Simulation summary

| Crystal | Case | Theory | Remark | log10 of the rate per empty site in s⁻¹ for gas-phase reactant at 1 Torr crossing the barrier at 25 °C | log10 of the rate per empty site in s⁻¹ for gas-phase reactant at 1 Torr crossing the barrier at 250 °C | log10 of the rate per empty site in s⁻¹ for gas-phase reactant at 1 Torr crossing the barrier at 600 °C | log10(k/s⁻¹) from the adsorbed state at 25 °C | log10(k/s⁻¹) from the adsorbed state at 250 °C |
|---|---|---|---|---|---|---|---|---|
| hydroxylated low-quartz SiO₂(0001) with 9.7 geminal Si-OH per nm² | etch step (*O)SiF3 + HF(g) → *OH + SiF4(g) (HF breaking the last Si-O back bond, with a neighbouring group of the surface as the proton's relay; once the site has reacted with 1 HF), 1.44 nm² cell | transition-state theory on RPBE//r2SCAN+rVV10 | r2SCAN+rVV10 missed its lab check on barriers; a higher saddle may lie on the way | -16.9 | -9.2 | -5.0 | -10.5 | -1.1 |